compound	space group	theory	result
rhombohedral Na2ICl	#166	r²SCAN+rVV10	crystal density 3.20 g/cc; E_hull (compound itself excluded from the hull) 36 meV atom⁻¹; cohesive energy E_c 3.03 eV per atom
hexagonal CdKAs	#194	r2SCAN	crystal density 4.22 g/cc; E_hull (compound itself excluded from the hull) 18 meV atom⁻¹; cohesive energy E_c 2.14 eV per atom
hexagonal Bi2RuSc6	#189	r2SCAN	crystal density 6.28 g/cc; E_hull (compound itself excluded from the hull) 3 meV atom⁻¹; cohesive energy E_c 4.50 eV per atom; DOS at E_F 0.70 per eV per atom
tetragonal ZrMg	#123	r2SCAN	crystal density 4.27 g/cc; E_hull (compound itself excluded from the hull) 98 meV atom⁻¹; cohesive energy E_c 3.63 eV per atom; DOS at E_F 0.69 per eV per atom
Ni3Sn	P63/mmc	r2SCAN	crystal density 9.76 g/cc; E_hull (compound itself excluded from the hull) 10 meV atom⁻¹; cohesive energy E_c 4.40 eV per atom; DOS at E_F 0.51 per eV per atom
orthorhombic GaYBa2Te5	#36	r2SCAN	crystal density 5.44 g/cc; E_hull (compound itself excluded from the hull) 7 meV atom⁻¹; cohesive energy E_c 4.04 eV per atom
triclinic VMgO3	#2	r²SCAN+U	crystal density 4.09 g/cc; E_hull (compound itself excluded from the hull) 22 meV atom⁻¹
orthorhombic SnCu2Tl2S4	#72	r²SCAN+rVV10	crystal density 6.46 g/cc; E_hull (compound itself excluded from the hull) 31 meV atom⁻¹; cohesive energy E_c 3.61 eV per atom
InHf4N3	P63/mmc	LDA	crystal density 13.36 g/cc; E_hull (compound itself excluded from the hull) -2 meV atom⁻¹; DOS at E_F 0.23 per eV per atom
cubic Tl13Na4Rb6	#204	r²SCAN+rVV10	crystal density 6.93 g/cc; E_hull (compound itself excluded from the hull) -17 meV atom⁻¹; cohesive energy E_c 1.93 eV per atom; DOS at E_F 0.65 per eV per atom
monoclinic CuVP2O8	#11	r²SCAN+U+rVV10	crystal density 3.85 g/cc; E_hull (compound itself excluded from the hull) 33 meV atom⁻¹
La2Pd2O7	Fd-3m	r2SCAN	crystal density 6.90 g/cc; E_hull (compound itself excluded from the hull) -36 meV atom⁻¹; cohesive energy E_c 5.28 eV per atom